First-principles data

derived from Berry phases for the Born charges (r2SCAN) predicts that tetragonal PbVO3 has a largest principal Born effective charge of V of 4.21 e.

derived from Berry phases for the Born charges (r2SCAN+U) predicts that monoclinic hafnium vanadium oxide HfVO4 (P2/c, no. 13) has a largest principal Born effective charge of V of 5.49 e.